Computed values

At the DFT-PBEsol level, I_{C} in C (carbon) (Fd-3m) (charge +1) (remark: from a small supercell, whose images affect the defect strongly; the force constants are rough) shows an on-site IFC of I (softest axis) of 37.6 eV/Å², an intermediate principal on-site spring constant k_mid of iodine of 49.4 eV/Å² and an I self-force constant along the stiffest principal axis of 49.4 eV/Å².

According to DFT-HSE06, I on P's site in zinc-blende InP (F-43m) (charge +2) has an I self-force constant (same in all directions) of 3.8 eV/Å².